Calculated properties

PBEsol on r2SCAN+rVV10 geometries gives the short-circuited Ni(111)/Pca2_1-Hf0.5Zr0.5O2(001)/Ni(111) heterostructure (8 cation planes in the ordered alloy film, lattice mismatch taken up by straining the fcc nickel, sharp-interface monodomain model, polarization relative to the cubic fluorite parent) (remark: not checked against measurements) an out-of-plane E-field in the film (negative if depolarizing) of 3.8 MV/cm.
LDA on r2SCAN+rVV10 geometries gives the short-circuited Mo(110)/Pca2_1-Hf0.5Zr0.5O2(001)/Mo(110) heterostructure (N = 8 cation planes, ordered solid solution, bcc Mo coherently strained to the film, abrupt single-domain slab, P measured from cubic Fm-3m fluorite, one monolayer of Ti in place of the top electrode's first plane, polarized away from the top interface) (remark: not checked against measurements) an out-of-plane E-field in the film (negative if depolarizing) of 2.8 MV/cm.